Simulation summary

compound; space group; system; functional; remark; result
YZrP2; R-3m; -; r²SCAN; -; "N(E) within ~0.2 eV of EF 0.377 states/eV per atom; ⟨vF⟩ 6.402 10⁵ m/s; direction-averaged Drude plasma frequency 5.024 eV; bare in-plane plasma frequency ωp,ab 5.099 eV; Drude plasma energy ħω_p along the c axis 4.870 eV; ρ0λ averaged over transport directions 14.24 10⁻¹⁶ Ω m²"
Ag4AuSn; #5; -; WC; -; N(E) within ~0.2 eV of EF 0.253 states/eV per atom
VHfCN; P4/nmm; -; AM05; -; N(E) within ~0.2 eV of EF 0.441 states/eV per atom
MnPt5; #65; -; GGA-PBEsol; -; "N(E) within ~0.2 eV of EF 1.070 states/eV per atom; spin polarisation near the Fermi level 23.84 %; maximum site-projected spin moment 3.720 Bohr magnetons"
HfAu4Al3; P4/mmm; -; MS-B86bl; -; N(E) within ~0.2 eV of EF 0.247 states/eV per atom
SrAg2PbS4; #121; -; WC; -; N(E) within ~0.2 eV of EF 0.568 states/eV per atom
Ag4NiAu; #123; -; HISS; -; N(E) within ~0.2 eV of EF 0.234 states/eV per atom
Zr2AgAuZn2; P-6m2; at 7.5 GPa; LDA; -; N(E) within ~0.2 eV of EF 0.521 states/eV per atom
SrMgCu2Ge2; #164; lattice parameters set to SrMgZn2Ge2 values; PBEsol+SOC; -; N(E) within ~0.2 eV of EF 0.489 states/eV per atom
palladium diantimonide (PdSb2); #58; -; HSE; -; N(E) within ~0.2 eV of EF 0.345 states/eV per atom
MoAl2; #65; -; optB86b-vdW; -; N(E) within ~0.2 eV of EF 0.715 states/eV per atom
Zr2Al; #140; lattice parameters set to Zr2Si values; LDA (VWN); -; N(E) within ~0.2 eV of EF 1.044 states/eV per atom
FeB-type zirconium monosilicide; -; -; HSE; -; N(E) within ~0.2 eV of EF 0.164 states/eV per atom
NiTeSe; #156; lattice parameters set to PdTeSe values; OFR2; -; "N(E) within ~0.2 eV of EF 0.502 states/eV per atom; ⟨vF⟩ 4.727 10⁵ m/s"
Hf2Mo; Cmcm; on the lattice of Ta2Mo; HSE; -; N(E) within ~0.2 eV of EF 0.730 states/eV per atom
IrCuIn2; #47; -; HSE; -; "N(E) within ~0.2 eV of EF 0.290 states/eV per atom; ⟨vF⟩ 7.693 10⁵ m/s"
Nb4V3Mo2; #164; -; LDA; -; N(E) within ~0.2 eV of EF 1.140 states/eV per atom
Ti3NbGa2N2; #156; -; rev-vdW-DF2; -; N(E) within ~0.2 eV of EF 0.488 states/eV per atom
WGe2; I4/mmm; +0.75% uniaxial strain along [100]; WC; -; "N(E) within ~0.2 eV of EF 0.279 states/eV per atom; ⟨vF⟩ 4.444 10⁵ m/s"
LiPtGa2; #225; lattice parameters set to LiPtAl2 values; GGA-PBEsol; -; "N(E) within ~0.2 eV of EF 0.224 states/eV per atom; ⟨vF⟩ 10.76 10⁵ m/s"
Ag3Cu; #123; -; r²SCAN; -; "N(E) within ~0.2 eV of EF 0.258 states/eV per atom; ⟨vF⟩ 12.05 10⁵ m/s; direction-averaged Drude plasma frequency 8.799 eV; bare in-plane plasma frequency ωp,ab 8.957 eV; Drude plasma energy ħω_p along the c axis 8.474 eV; ρ0λ averaged over transport directions 8.579 10⁻¹⁶ Ω m²"
ScRhCuMg; #216; -; OFR2; -; "N(E) within ~0.2 eV of EF 0.622 states/eV per atom; ⟨vF⟩ 4.940 10⁵ m/s"
ZrIrAuZn; #119; -; LDA; -; "N(E) within ~0.2 eV of EF 0.366 states/eV per atom; ⟨vF⟩ 2.525 10⁵ m/s"
AuAg5; #123; -; LDA; -; N(E) within ~0.2 eV of EF 0.281 states/eV per atom
Zr4AgCu; #123; -; LAK; -; N(E) within ~0.2 eV of EF 0.547 states/eV per atom
ZnGa3Al4; Imm2; -; HSEsol; -; N(E) within ~0.2 eV of EF 0.325 states/eV per atom
ZrMoSeTe3; #156; -; LDA+SOC; -; N(E) within ~0.2 eV of EF 0.361 states/eV per atom
AgScGa; #194; -; r²SCAN; -; N(E) within ~0.2 eV of EF 0.606 states/eV per atom
Ti3S2Se4; #164; lattice parameters set to Ge3S2Se4 values; HSE12s; -; N(E) within ~0.2 eV of EF 0.096 states/eV per atom
Zr2N; #136; lattice parameters set to Ti2N values; HISS; -; N(E) within ~0.2 eV of EF 0.399 states/eV per atom
RhPdCu6; #123; -; WC; doubtful; N(E) within ~0.2 eV of EF 0.704 states/eV per atom
TiTaMoRh; F-43m; -; GGA-PBEsol; doubtful; N(E) within ~0.2 eV of EF 0.490 states/eV per atom